Simulation summary

Bi4NbTi4 (space group I4/m) / r2SCAN / log moment slope with log volume 3.49 / hydrostatic bulk modulus 60.5 GPa